[DFT (r2SCAN)] Al8 Co8 Na1 Sr2 (space group P4/mmm): net moment = 0.0 μB per atom
[r2SCAN+rVV10] LiCdAlTe3 (space group C2221): net moment = 0.0 μB per atom
[DFT (r2SCAN)] C1 Ni2 P1 W3 (space group Fd-3m): net moment = 0.0 μB per atom
[DFT (r2SCAN)] Cs2 Ge3 S12 Sc12 (space group C2/m): net moment = 0.0 μB per atom